First-principles data

Calculations on holes in AgCl6Cs2Sb double perovskite with HSE06+SOC yield a (PF/τ)_max (300 K) of 14 ×10¹⁰ W/(m K² s), a (PF/τ)_max (600 K) of 36 ×10¹⁰ W/(m K² s) and a (PF/τ)_max (900 K) of 52 ×10¹⁰ W/(m K² s).
Calculations on electrons as charge carriers in rhombohedral AgAsSe2 (#166) with r²SCAN+SOC (remark: The undoped crystal's own electrons and holes change the coefficient by 10 μV/K or more up to 10¹⁹ per cm³ at 300 K, up to 10²⁰ at 600 K and up to 10²⁰ at 900 K, and the second set's often at heavier doping and lower temperature too. Those values hang on the gap, and on giving electrons and holes the same relaxation time. r2SCAN usually makes a gap too narrow. HSE06 gives these bands a gap of 0.36 eV) yield a (PF/τ)_max (300 K) of 28 ×10¹⁰ W/(m K² s), a (PF/τ)_max (600 K) of 83 ×10¹⁰ W/(m K² s) and a (PF/τ)_max (900 K) of 150 ×10¹⁰ W/(m K² s).
With HSE06+SOC, we obtain for holes in hexagonal BaO3Pd (#186) a (PF/τ)_max (300 K) of 20 ×10¹⁰ W/(m K² s), a (PF/τ)_max (600 K) of 31 ×10¹⁰ W/(m K² s) and a (PF/τ)_max (900 K) of 37 ×10¹⁰ W/(m K² s).
Calculations on holes in hexagonal F3Sc (#191) with HSE06+SOC yield a (PF/τ)_max (300 K) of 21 ×10¹⁰ W/(m K² s), a (PF/τ)_max (600 K) of 35 ×10¹⁰ W/(m K² s) and a (PF/τ)_max (900 K) of 40 ×10¹⁰ W/(m K² s).
With HSE06+SOC, we obtain for holes in monoclinic HfO6PtSr2 (#12) a (PF/τ)_max (300 K) of 19 ×10¹⁰ W/(m K² s), a (PF/τ)_max (600 K) of 31 ×10¹⁰ W/(m K² s) and a (PF/τ)_max (900 K) of 35 ×10¹⁰ W/(m K² s).
With r²SCAN+SOC, we obtain for holes in orthorhombic N4Zr3 a (PF/τ)_max (300 K) of 4.2 ×10¹⁰ W/(m K² s), a (PF/τ)_max (600 K) of 13 ×10¹⁰ W/(m K² s) and a (PF/τ)_max (900 K) of 22 ×10¹⁰ W/(m K² s).
With r²SCAN+SOC, we obtain for holes in cubic As4Sn3 (#215) (remark: The undoped crystal's own electrons and holes change the coefficient by 10 μV/K or more up to 10¹⁹ per cm³ at 900 K, and the second set's often at heavier doping and lower temperature too. Those values hang on the gap, and on giving electrons and holes the same relaxation time. r2SCAN usually makes a gap too narrow. HSE06 gives these bands a gap of 1.09 eV) a (PF/τ)_max (300 K) of 30 ×10¹⁰ W/(m K² s), a (PF/τ)_max (600 K) of 65 ×10¹⁰ W/(m K² s) and a (PF/τ)_max (900 K) of 110 ×10¹⁰ W/(m K² s).
Calculations on holes in monoclinic B5Be6CsNa2O15 (#5) with HSE06+SOC (remark: The holes are so heavy that they may hop rather than move in bands, which the calculation assumes) yield a (PF/τ)_max (300 K) of 4.6 ×10¹⁰ W/(m K² s), a (PF/τ)_max (600 K) of 6.3 ×10¹⁰ W/(m K² s) and a (PF/τ)_max (900 K) of 6.4 ×10¹⁰ W/(m K² s).
With r²SCAN+SOC, we obtain for holes in monoclinic O2Se2SnSr2 (#12) a (PF/τ)_max (300 K) of 17 ×10¹⁰ W/(m K² s), a (PF/τ)_max (600 K) of 39 ×10¹⁰ W/(m K² s) and a (PF/τ)_max (900 K) of 52 ×10¹⁰ W/(m K² s).
With r²SCAN+SOC, we obtain for holes in rhombohedral LaScSe6Y2 (#146) a (PF/τ)_max (300 K) of 6.9 ×10¹⁰ W/(m K² s), a (PF/τ)_max (600 K) of 17 ×10¹⁰ W/(m K² s) and a (PF/τ)_max (900 K) of 23 ×10¹⁰ W/(m K² s).
Calculations on holes in tetragonal AgCd2GaSe4 (#121) with HSE06+SOC yield a maximum power factor per unit relaxation time (PF/τ) for Seebeck magnitudes ≥ 100 μV/K at room temperature of 7.2 ×10¹⁰ W/(m K² s).
With r²SCAN+SOC, we obtain for holes in enargite-type Cu3PS4 (remark: The undoped crystal's own electrons and holes change the coefficient by 10 μV/K or more up to 10¹⁸ per cm³ at 900 K, and the second set's often at heavier doping and lower temperature too. Those values hang on the gap, and on giving electrons and holes the same relaxation time. r2SCAN usually makes a gap too narrow. HSE06 gives these bands a gap of 2.24 eV) a (PF/τ)_max (300 K) of 11 ×10¹⁰ W/(m K² s), a (PF/τ)_max (600 K) of 31 ×10¹⁰ W/(m K² s) and a (PF/τ)_max (900 K) of 48 ×10¹⁰ W/(m K² s).